Calculated properties

compound & space group & system & method & remark & result & measured \\
\hline
Sn$_2$CdAs$_2$ & I4$_1$/amd, tetragonal & (001) slab & r²SCAN+rVV10 & - & E$_{vac}$ − E$_F$ 3.97 eV & - \\
rutile HfO2 & P42/mnm & - & DFT (r2SCAN) & - & density ρ 9.27 g/cm^3; decomposition energy (negative if stable) 41 meV atom⁻¹; cohesion energy 7.78 eV/atom & HfO2 (phase not stated): density 10 g/cm³, cohesive energy 7.815 eV per atom (heats of formation) \\
MgAg$_2$SiTe$_4$ & I$\bar{4}$2m, tetragonal & antimony-on-tellurium substitution & r²SCAN+rVV10, against HSE06's band edges & - & deepest defect level measured from the nearest band edge 0.69 eV; acceptor level above the VBM 0.74 eV; classical capture barrier 0.70 eV; peak position of the acceptor luminescence band 0.61 eV & - \\
β-lithium antimonide & - & (110) slab & r²SCAN+rVV10 & - & surface energy γ 0.68 J m⁻² & - \\
CrNb$_8$Lu$_7$C$_{16}$ & P$\bar{1}$, triclinic & - & DFT (r2SCAN) & - & B$_0$ 217 GPa & - \\
RhZrP & Pnma, orthorhombic & (013) slab & DFT (r2SCAN) & - & surface energy γ 2.02 J m⁻² & - \\
Hf$_2$Sb$_3$Te & Cm, monoclinic & (20$\bar{1}$) slab & DFT (r2SCAN) & on the Sb side of (20−1), C next to Hf, O to Hf and Sb & r2SCAN dissociative adsorption energy of CO$_2$ (adjacent fragments) -1.13 eV & - \\
Ga$_2$Sr$_3$O$_6$ & C2/m, monoclinic & - & DD-r²SCANH with spin-orbit coupling & - & excess of the smallest direct bandgap over the fundamental bandgap at the DD-r2SCANH level 0.09 eV & - \\
ordered Zr$_{0.5}$Ti$_{0.5}$C & R$\bar{3}$m, rhombohedral & dilute limit of F doping & DFT (PBEsol) & - & solution energy of F on the C site -4.60 eV; solution energy of F on the C site at saturation -0.18 eV; ΔV per F-for-C substitution 3.1 Å3 & - \\
Ta$_2$SrBa$_3$O$_9$ & P$\bar{3}$m1, trigonal & - & DFT (r2SCAN) & - & formation energy -3.27 eV/atom & - \\
Ca2GeO4 & Pbam & - & G₀W₀@r²SCAN & - & bandgap calculated with G0W0 5.35 eV & - \\
Ga$_2$Sc$_5$Sb & Cmcm, orthorhombic & - & r²SCAN+rVV10 & - & magnetization M 0.00 Bohr magnetons per atom & - \\
Ir$_4$Fe$_3$ & I4/mmm, tetragonal & (103) slab & DFT (r2SCAN) & perhaps lowered by a distortion & surface energy γ 2.47 J m⁻² & - \\
Hf$_7$SiO$_{16}$ & P1, triclinic & - & DFT (r2SCAN) & - & B$_0$ 172 GPa & - \\
Ga$_2$MgSiN$_4$ & I$\bar{4}$2m, tetragonal & (101) slab & DFT (PBEsol) & - & surface energy γ 2.46 J m⁻² & - \\
monoclinic Cu2GeS3 & Cc & - & HSEsol & - & magnetization M 0.00 Bohr magnetons per atom & - \\
Y2Ni2Bi & Cmmm & (010) surface & PET-MAD, on structures that it relaxed and DFT didn't & on (010), O next to Y, H to Ni & MLIP activation barrier E$_a$ for dissociation of adsorbed H$_2$O at MLIP-optimized geometries 0.32 eV; transition-state energy E$_{TS}$ for dissociative adsorption of H$_2$O (ML force field for both relaxation and energies) -0.47 eV & - \\
CoTaGe & Pnma, orthorhombic & - & DFT (r2SCAN) & - & formation energy -0.36 eV/atom & - \\
Ag$_2$BaTe$_2$ & Pnma, orthorhombic & (010) slab & r²SCAN+rVV10 & - & surface energy γ 0.60 J m⁻² & - \\
MoBa$_{15}$P$_{48}$ & P1, triclinic & - & r²SCAN+rVV10 & - & formation energy -0.75 eV/atom & - \\
LaAg40Sb7S32 & Cm & - & r²SCANh & - & calculated energy gap 1.49 eV & - \\
Nb2PdSn & Fm-3m & - & DFT (r2SCAN) & - & atomic volume 18.1 Å³/atom & - \\
Sr2CuGaO3S & P4/nmm & (102) surface & DFT (r2SCAN) & - & surface energy γ 0.86 J m⁻² & - \\
Na2CN2 & C2/m & - & r²SCAN+rVV10, without spin-orbit coupling, over all directions & - & electron effective mass 0.70 m0 & - \\
1T-tantalum diselenide & - & - & r²SCAN+D4 & - & interlayer sliding barrier 1.82 meV/Å^2; interlayer sliding barrier (at the harder gap if there are two) 1.82 meV/Å^2 & - \\
cubic Laves phase SrPd2 & Fd-3m & (111) surface & RPBE & - & ΔE_O (RPBE) -0.64 eV; ΔE_C (RPBE) 2.36 eV; RPBE adsorption energy difference E$_{ads}$(C) − E$_{ads}$(O) 2.994 eV & - \\
HgAgSe & C2/m, monoclinic & (201) slab & the study of adsorption in HSE06 (starting from r²SCAN's structures) & - & E$_{ads}$(O) from HSE06 2.36 eV; E$_{ads}$(S) from HSE06 0.19 eV; difference in adsorption energies (O minus S) at the HSE06 level 2.17 eV & - \\
As2Te2S & P21/c & - & r²SCANh & - & formation energy -0.06 eV/atom & - \\
ScPrSrO$_4$ & P2$_1$2$_1$2$_1$, orthorhombic & - & DFT (r2SCAN) & - & self-trapped hole level depth 1.66 eV; hole self-trapping energy 0.485 eV & - \\
WTaB & Cmcm, orthorhombic & (130) slab & DFT (r2SCAN) & - & surface energy γ 4.04 J m⁻² & - \\
Ba5Ti2N6 & P-1 & - & hybrid DFT (HSE06) & - & calculated minimum vertical gap between the valence and conduction bands 2.50 eV; calculated band gap in the presence of spin-orbit coupling 2.42 eV & - \\
SrAu11Sn & C2/m & - & DFT (r2SCAN) & - & density ρ 15.24 g/cm^3; decomposition energy (negative if stable) 35 meV atom⁻¹; cohesion energy 3.46 eV/atom; DOS(E$_F$) 0.27 per eV per atom & - \\